DFT results

| Compound | Case | Functional | Remark | Excess s-electron population in the atomic sphere over that of the same atom in the absence of the defect |
|---|---|---|---|---|
| gallium zinc oxide (amorphous, 1 Ga per 1 Zn) | Ga atom (with a share of the trapped electrons; neighbours O at 1.90, 1.90 and 1.92 Å; nearest metal Zn at 2.34 Å; 1.37 Å from the defect) at an O vacancy (charge 0; the missing O was bonded to 2 Ga and 1 Zn; nearest metals Ga at 1.4 Å, Zn at 1.9 Å, Ga at 2.0 Å, Ga at 3.3 Å and Ga at 3.4 Å) | r2SCAN | a learned potential made the glass | 0.12 |
| amorphous Ga-Zn oxide (Ga:Zn = 1:2) | Zn atom (with a share of the trapped electrons; neighbours O at 1.97, 2.06 and 2.23 Å; nearest metal Ga at 2.57 Å; 3.48 Å from the defect) at an O vacancy holding one H (charge -1; as H on metal; the missing O was bonded to 1 Ga and 3 Zn; nearest metals Zn at 1.8 Å, Zn at 1.9 Å, Ga at 2.3 Å, Zn at 2.4 Å and Zn at 3.3 Å) | r2SCAN | a learned potential made the glass; metals trap two of the electrons, and in HSE06 such forms are almost never as stable as charge +1; includes a lasting rearrangement of the glass | 0.05 |
| indium zinc oxide (amorphous, 2 In per 1 Zn) | In atom (with a share of the trapped electrons; neighbours O at 2.06, 2.13, 2.19 and 2.28 Å; nearest metal In at 2.78 Å; 1.75 Å from the defect) at an O vacancy holding one H (charge -1; as H on metal; the missing O was bonded to 3 In; nearest metals In at 1.7 Å, In at 1.9 Å, In at 2.2 Å, In at 3.3 Å and In at 3.7 Å) | r2SCAN | a learned potential made the glass; it may ionize in a larger cell; metals trap two of the electrons, and in HSE06 such forms are almost never as stable as charge +1 | 0.10 |
| a-InGaZnO (In:Ga:Zn = 5:1:6) | In atom (with a share of the trapped electrons; neighbours O at 2.07, 2.16, 2.24 and 2.38 Å; nearest metal In at 2.90 Å; 3.94 Å from the defect) at interstitial H (charge -1; as a hydroxyl; nearest metals Zn at 2.3 Å, Zn at 2.4 Å, Zn at 2.5 Å, In at 2.9 Å and Zn at 2.9 Å) | r2SCAN | a learned potential made the glass; it may ionize in a larger cell; metals trap two of the electrons, and in HSE06 such forms are almost never as stable as charge +1; includes a lasting rearrangement of the glass | 0.15 |
| amorphous Ga-Zn oxide (Ga:Zn = 1:5) | Zn atom (with a share of the trapped electrons; neighbours O at 2.01, 2.04 and 2.05 Å; nearest metal Ga at 2.46 Å; 1.75 Å from the defect) at an O vacancy holding one H (charge -1; as H on metal; the missing O was bonded to 1 Ga and 3 Zn; nearest metals Ga at 1.6 Å, Zn at 1.7 Å, Zn at 2.1 Å, Zn at 2.2 Å and Zn at 3.0 Å) | r2SCAN | a learned potential made the glass; it may ionize in a larger cell; metals trap two of the electrons, and in HSE06 such forms are almost never as stable as charge +1 | 0.07 |
| a-InGaZnO4 (low density, 5.53 g/cc) | Ga atom (with a share of the trapped electrons; neighbours O at 1.87, 1.90 and 1.93 Å; nearest metal In at 2.72 Å; 1.76 Å from the defect) at an O vacancy (charge 0; the missing O was bonded to 2 In and 2 Ga; nearest metals Ga at 1.8 Å, In at 1.9 Å, Ga at 2.4 Å, In at 2.6 Å and Ga at 3.4 Å) | r2SCAN | a learned potential made the glass | 0.10 |
| a-InGaZnO (In:Ga:Zn = 1:4:1) | Ga atom (with a share of the trapped electrons; neighbours O at 1.83, 1.98 and 2.03 Å; nearest metal In at 2.71 Å; 1.55 Å from the defect) at an O vacancy (charge 0; the missing O was bonded to 1 In and 2 Ga; nearest metals In at 1.2 Å, Ga at 1.6 Å, Ga at 3.2 Å, Ga at 3.3 Å and Ga at 3.4 Å) | r2SCAN | a learned potential made the glass; includes a lasting rearrangement of the glass | 0.10 |
| a-InGaZnO (In:Ga:Zn = 4:2:3) | In atom (with a share of the trapped electrons; neighbours O at 2.13, 2.20, 2.20 and 2.52 Å; nearest metal In at 2.96 Å; 4.1 Å from the defect) at an O vacancy holding one H (charge -1; as H on metal; the missing O was bonded to 1 In, 1 Ga and 1 Zn; nearest metals Ga at 1.8 Å, Zn at 2.5 Å, In at 2.6 Å, Zn at 3.0 Å and In at 3.5 Å) | r2SCAN | a learned potential made the glass; it may ionize in a larger cell; metals trap two of the electrons, and in HSE06 such forms are almost never as stable as charge +1 | 0.17 |
| indium gallium oxide (amorphous, 2 In per 1 Ga) | Ga atom (with a share of the trapped electrons; neighbours O at 1.96, 2.00, 2.02 and 2.02 Å; nearest metal In at 2.77 Å; 1.91 Å from the defect) at an O vacancy holding one H (charge -1; as H on metal; the missing O was bonded to 1 In and 2 Ga; nearest metals In at 1.7 Å, Ga at 1.9 Å, Ga at 2.4 Å, In at 3.2 Å and Ga at 3.4 Å) | r2SCAN | a learned potential made the glass; it may ionize in a larger cell; metals trap two of the electrons, and in HSE06 such forms are almost never as stable as charge +1 | 0.10 |
| amorphous Ga-Zn oxide (Ga:Zn = 2:1) | Ga atom (with a share of the trapped electrons; neighbours O at 1.88 and 1.89 Å; nearest metal Ga at 2.59 Å; 4.17 Å from the defect) at interstitial H (charge -1; as a hydroxyl; nearest metals Ga at 2.2 Å, Ga at 2.2 Å, Zn at 2.4 Å, Ga at 2.9 Å and Ga at 3.1 Å) | r2SCAN | a learned potential made the glass; metals trap two of the electrons | 0.23 |
| amorphous In-Zn oxide (In:Zn = 1:3) | In atom (with a share of the trapped electrons; neighbours O at 2.13, 2.16 and 2.18 Å; nearest metal Zn at 2.53 Å; 2.2 Å from the defect) at an O vacancy holding one H (charge -1; as H on metal; the missing O was bonded to 2 In and 2 Zn; nearest metals Zn at 2.1 Å, In at 2.2 Å, In at 2.3 Å, Zn at 2.8 Å and Zn at 3.0 Å) | r2SCAN | a learned potential made the glass; it may ionize in a larger cell; metals trap two of the electrons, and in HSE06 such forms are almost never as stable as charge +1 | 0.21 |
| a-InGaZnO (In:Ga:Zn = 1:3:2) | Ga atom (with a share of the trapped electrons; neighbours O at 1.91, 1.91 and 1.98 Å; nearest metal In at 2.68 Å; 2.96 Å from the defect) at interstitial H (charge -1; as a hydroxyl; nearest metals Ga at 2.4 Å, Zn at 2.4 Å, In at 2.7 Å, Ga at 3.0 Å and Ga at 3.0 Å) | r2SCAN | a learned potential made the glass; metals trap two of the electrons, and in HSE06 such forms are almost never as stable as charge +1 | 0.13 |
| amorphous In-Ga-Zn oxide (In:Ga:Zn = 3:1:1) | Zn atom (with a share of the trapped electrons; neighbours O at 1.96 and 2.06 Å; nearest metal Zn at 2.51 Å; 1.87 Å from the defect) at an O vacancy with one H 2.1 Å away (charge -1; as H on metal; the missing O was bonded to 1 In and 3 Zn; the metals nearest to the vacant site are Zn at 1.6 Å, Zn at 1.9 Å, In at 2.0 Å, Zn at 2.7 Å and Zn at 3.3 Å) | r2SCAN | a learned potential made the glass; it may ionize in a larger cell; metals trap two of the electrons, and in HSE06 such forms are almost never as stable as charge +1 | 0.15 |
| a-InGaZnO (In:Ga:Zn = 1:1:2) | Zn atom (with a share of the trapped electrons; neighbours O at 1.99, 2.02 and 2.13 Å; nearest metal Zn at 2.50 Å; 1.62 Å from the defect) at an O vacancy (charge 0; the missing O was bonded to 1 In and 2 Zn; nearest metals Zn at 1.6 Å, Zn at 1.6 Å, In at 2.1 Å, Zn at 2.8 Å and In at 3.0 Å) | r2SCAN | a learned potential made the glass | 0.06 |
| a-InGaZnO (In:Ga:Zn = 5:1:3) | In atom (with a share of the trapped electrons; neighbours O at 2.16, 2.23, 2.24, 2.25 and 2.52 Å; nearest metal Zn at 2.75 Å; 2.0 Å from the defect) at an O vacancy (charge 0; the missing O was bonded to 3 In and 1 Zn; nearest metals Zn at 1.7 Å, In at 2.0 Å, In at 2.2 Å, In at 2.8 Å and Zn at 3.0 Å) | r2SCAN | a learned potential made the glass; it may ionize in a larger cell | 0.10 |
| a-InGaZnO (In:Ga:Zn = 1:2:1) | Zn atom (with a share of the trapped electrons; neighbours O at 1.94, 2.09 and 2.33 Å; nearest metal Ga at 2.49 Å; 1.63 Å from the defect) at an O vacancy (charge 0; the missing O was bonded to 2 Ga and 1 Zn; nearest metals Zn at 1.6 Å, Ga at 1.7 Å, Ga at 2.3 Å, Ga at 2.8 Å and Zn at 3.7 Å) | r2SCAN | a learned potential made the glass | 0.04 |